First-principles data

Within r2SCAN+rVV10 shifted to the HSE06 gap, K2NaZn2H5C4O14 in P21/c is found to have a direct-transition absorption onset at α = 1 × 10⁴ cm⁻¹ of 7.23 eV, a theoretical absorption onset relative to the band gap of 0.83 eV, a direct-transition absorption onset at α = 10 × 10⁴ cm⁻¹ of 7.93 eV, a linear absorption coefficient (direct transitions, 589 nm) of 0.00 per μm and a maximum theoretical PV efficiency for a 0.5-micrometer-thick absorber (direct absorption only) of 0.0 %. Tl2AsOF5 in I4mm was studied in r2SCAN+rVV10 shifted to the HSE06 gap, where its direct-transition absorption onset at α = 1 × 10⁴ cm⁻¹ equals 4.55 eV, its theoretical absorption onset relative to the band gap equals 0.00 eV, its direct-transition absorption onset at α = 10 × 10⁴ cm⁻¹ equals 4.99 eV, its linear absorption coefficient (direct transitions, 589 nm) equals 0.00 per μm and its maximum theoretical PV efficiency for a 0.5-micrometer-thick absorber (direct absorption only) equals 0.0 %.